According to Boltzmann equation in the hybrid HSE06, with Li's mass set to 28, monoclinic SnLi2Se3 (Cc) (temperature: 300, mass of: Li, mass: 28.0) has a coherence fraction κC/κL at room temperature (HSE06 phonon BTE, one element's mass changed) of 5.86 %, a proportion of heat-carrying phonon scattering due to 4-phonon interactions at room temperature (Peierls-Boltzmann equation, HSE06 hybrid functional, one element assigned a different mass) of 13.4 %, a phonon mean free path at 50% cumulative lattice thermal conductivity at room temperature (BTE, HSE06, one element's mass changed) of 48.5 nm, an a-axis phonon thermal conductivity κph at room temperature from HSE06 Boltzmann transport with one element's mass artificially changed of 2.00 W/m-K, a κL along b at room temperature (BTE, HSE06, one element's mass modified) of 1.81 W/m-K and a HSE06 phonon thermal conductivity in the c direction at room temperature from the Boltzmann transport equation with the mass of one atomic species changed of 2.71 W/m-K.
According to Boltzmann equation in the hybrid HSE06, with Sr's mass set to 150.4, monoclinic BiLuSr2O6 (P2_1/c) (temperature: 300, mass of: Sr, mass: 150.4) has a coherence fraction κC/κL at room temperature (HSE06 phonon BTE, one element's mass changed) of 9.74 %, a proportion of heat-carrying phonon scattering due to 4-phonon interactions at room temperature (Peierls-Boltzmann equation, HSE06 hybrid functional, one element assigned a different mass) of 10.2 %, a phonon mean free path at 50% cumulative lattice thermal conductivity at room temperature (BTE, HSE06, one element's mass changed) of 49.7 nm, an a-axis phonon thermal conductivity κph at room temperature from HSE06 Boltzmann transport with one element's mass artificially changed of 3.58 W/m-K, a κL along b at room temperature (BTE, HSE06, one element's mass modified) of 3.71 W/m-K and a HSE06 phonon thermal conductivity in the c direction at room temperature from the Boltzmann transport equation with the mass of one atomic species changed of 3.66 W/m-K.
According to Boltzmann equation in the hybrid HSE06, with Ca's mass set to 87.6, CaSnO3 (R-3) (temperature: 300, mass of: Ca, mass: 87.6) has a coherence fraction κC/κL at room temperature (HSE06 phonon BTE, one element's mass changed) of 2.26 %, a proportion of heat-carrying phonon scattering due to 4-phonon interactions at room temperature (Peierls-Boltzmann equation, HSE06 hybrid functional, one element assigned a different mass) of 3.8 %, a phonon mean free path at 50% cumulative lattice thermal conductivity at room temperature (BTE, HSE06, one element's mass changed) of 90.1 nm, an a-axis phonon thermal conductivity κph at room temperature from HSE06 Boltzmann transport with one element's mass artificially changed of 11.63 W/m-K, a κL along b at room temperature (BTE, HSE06, one element's mass modified) of 11.63 W/m-K and a HSE06 phonon thermal conductivity in the c direction at room temperature from the Boltzmann transport equation with the mass of one atomic species changed of 8.92 W/m-K.
At the Boltzmann equation in the hybrid HSE06, with N's mass set to 1 level, wurtsalt ZrZnN2 (temperature: 300, mass of: N, mass: 1.0) shows a coherence fraction κC/κL at room temperature (HSE06 phonon BTE, one element's mass changed) of 0.77 %, a proportion of heat-carrying phonon scattering due to 4-phonon interactions at room temperature (Peierls-Boltzmann equation, HSE06 hybrid functional, one element assigned a different mass) of 7.8 %, a phonon mean free path at 50% cumulative lattice thermal conductivity at room temperature (BTE, HSE06, one element's mass changed) of 32.1 nm, an a-axis phonon thermal conductivity κph at room temperature from HSE06 Boltzmann transport with one element's mass artificially changed of 12.99 W/m-K, a κL along b at room temperature (BTE, HSE06, one element's mass modified) of 12.99 W/m-K and a HSE06 phonon thermal conductivity in the c direction at room temperature from the Boltzmann transport equation with the mass of one atomic species changed of 11.30 W/m-K.
At the Boltzmann equation in the hybrid HSE06, with U's mass set to 93 level, orthorhombic Nb2TiUO10 (Fddd) (temperature: 300, mass of: U, mass: 93.0) shows a coherence fraction κC/κL at room temperature (HSE06 phonon BTE, one element's mass changed) of 23.20 %, a proportion of heat-carrying phonon scattering due to 4-phonon interactions at room temperature (Peierls-Boltzmann equation, HSE06 hybrid functional, one element assigned a different mass) of 10.5 %, a phonon mean free path at 50% cumulative lattice thermal conductivity at room temperature (BTE, HSE06, one element's mass changed) of 14.7 nm, an a-axis phonon thermal conductivity κph at room temperature from HSE06 Boltzmann transport with one element's mass artificially changed of 4.14 W/m-K, a κL along b at room temperature (BTE, HSE06, one element's mass modified) of 3.90 W/m-K and a HSE06 phonon thermal conductivity in the c direction at room temperature from the Boltzmann transport equation with the mass of one atomic species changed of 3.06 W/m-K.
According to Boltzmann equation in the hybrid HSE06, with Sc's mass set to 128, CaSc2Te4 (P2/m) (temperature: 300, mass of: Sc, mass: 128.0) has a coherence fraction κC/κL at room temperature (HSE06 phonon BTE, one element's mass changed) of 4.01 %, a proportion of heat-carrying phonon scattering due to 4-phonon interactions at room temperature (Peierls-Boltzmann equation, HSE06 hybrid functional, one element assigned a different mass) of 7.9 %, a phonon mean free path at 50% cumulative lattice thermal conductivity at room temperature (BTE, HSE06, one element's mass changed) of 19.0 nm, an a-axis phonon thermal conductivity κph at room temperature from HSE06 Boltzmann transport with one element's mass artificially changed of 2.99 W/m-K, a κL along b at room temperature (BTE, HSE06, one element's mass modified) of 3.52 W/m-K and a HSE06 phonon thermal conductivity in the c direction at room temperature from the Boltzmann transport equation with the mass of one atomic species changed of 1.92 W/m-K.
According to Boltzmann equation in the hybrid HSE06, with As's mass set to 121.8, orthorhombic InMg2AsN4 (Pmn2_1) (temperature: 300, grain: 20, mass of: As, mass: 121.8) has a coherence fraction κC/κL at room temperature (HSE06 phonon BTE, one element's mass changed) of 0.32 %, a proportion of heat-carrying phonon scattering due to 4-phonon interactions at room temperature (Peierls-Boltzmann equation, HSE06 hybrid functional, one element assigned a different mass) of 2.4 %, a phonon mean free path at 50% cumulative lattice thermal conductivity at room temperature (BTE, HSE06, one element's mass changed) of 344.0 nm, an a-axis phonon thermal conductivity κph at room temperature from HSE06 Boltzmann transport with one element's mass artificially changed of 47.85 W/m-K, a κL along b at room temperature (BTE, HSE06, one element's mass modified) of 31.69 W/m-K and a HSE06 phonon thermal conductivity in the c direction at room temperature from the Boltzmann transport equation with the mass of one atomic species changed of 44.46 W/m-K.